Computed values

Calculations on orthorhombic GdSc3O6 in P2_12_12_1, orthorhombic with DFT-r2SCAN (remark: the magnetic order is undecided) yield a largest atomic moment of 6.87 μB, a magnetisation of 0.66 T and a lead of parallel spins over the best other order of 0.0 meV per magnetic atom.

With r²SCAN+rVV10, we obtain for monoclinic Ni2GaAlS5 in C2/m, monoclinic a largest atomic moment of 1.39 μB and a magnetisation of 0.04 T.

Calculations on rhombohedral MgNiFeRuO6 in R3, rhombohedral with DFT-r2SCAN yield a largest atomic moment of 3.83 μB, a magnetisation of 0.69 T and a lead of parallel spins over the best other order of -146 meV per magnetic atom.

Calculations on Ru2SiO7 in P2221 with r²SCAN+rVV10 yield a largest atomic moment of 1.15 μB, a magnetisation of 0.00 T and a size of the spin polarisation at Fermi level of 0.00 %.

Calculations on tetragonal Ba2LaRuNb4O15 in P4/mbm, tetragonal with DFT-r2SCAN yield a largest atomic moment of 0.56 μB, a magnetisation of 0.00 T, a size of the spin polarisation at Fermi level of 0.00 % and a lead of parallel spins over the best other order of -7 meV per magnetic atom.

With DFT-r2SCAN, we obtain for BaMo2O6 in P-1 a largest atomic moment of 0.21 μB, a magnetisation of 0.00 T, a size of the spin polarisation at Fermi level of 0.00 % and a lead of parallel spins over the best other order of -9 meV per magnetic atom.

With r²SCAN+rVV10, we obtain for Ga2RuO7 in P1 a largest atomic moment of 1.01 μB, a magnetisation of 0.03 T and a size of the spin polarisation at Fermi level of 1 %.

Calculations on Ba2V2Se5 in P-1 with DFT-r2SCAN (remark: the magnetic order is undecided) yield a largest atomic moment of 1.98 μB, a magnetisation of 0.19 T and a lead of parallel spins over the best other order of 1 meV per magnetic atom.